When Ti2Ag3 (P4/nmm) is calculated with DFT (PBEsol), the net magnetic moment is 0.10 μB/atom.